Computed values

Crystal & Case & Theory & Remark & Shortest distance from the molecule's Cl to the surface's Mo [Å] & Shortest distance from the molecule's Mo to the surface's Mo [Å] & Height of the precursor's Mo above the undisturbed layer's top heavy atom [Å] & Net Bader charge of the adsorbed molecule [e] \\
\hline
clean molybdenum (110) surface & MoCl5 adsorbed on a full inhibitor layer of bis(dimethylamino)dimethylsilane (bound by SiMe2(NMe2)2 → SiC6H17N2* + ½ H2; 2.0 per nm²), less one molecule per cell,, 1.54 nm² cell & r2SCAN+rVV10 & the inhibitors move aside, over an unknown barrier & 2.52 & 2.57 & -2.6 & -2.18 \\